First-principles data

* (110)-oriented Cu2CdO4 surface (I41/a): r2SCAN+U+rVV10 surface energy 1.57 J/m²